Simulation summary

| Crystal | Space group | Functional | Average QTAIM charge of Cs [e] | Average QTAIM charge of Tl [e] | Average QTAIM charge of Bi [e] |
|---|---|---|---|---|---|
| BiTl₂Cs | Pmmn | r²SCAN+rVV10 | 0.69 | -0.04 | -0.61 |